r2SCAN+rVV10 gives Y5SiBi2 (space group Pnma) a μ_Si of -0.04 μB.
r2SCAN meta-GGA predicts that Sr4AgZn (space group P4/mmm) has a spectral reflectance R(λ) at 450 nm of 41 %, a spectral reflectance R(λ) at 550 nm of 69 %, a spectral reflectance R(λ) at 633 nm of 71 % and a spectral reflectance R(λ) at 650 nm of 70 %.
r2SCAN meta-GGA gives Tl2Hg(SeO3)2 (space group R-3m) a mean atoms-in-molecules (AIM) charge on Tl of 0.82 e, a mean atoms-in-molecules (AIM) charge on Hg of 1.13 e, a mean atoms-in-molecules (AIM) charge on Se of 1.96 e and a mean atoms-in-molecules (AIM) charge on O of -1.11 e.
r2SCAN+rVV10 gives rubidium scandium gallium bromide (Rb2ScGaBr6) (space group R-3) a heat of formation of -1.70 eV atom⁻¹.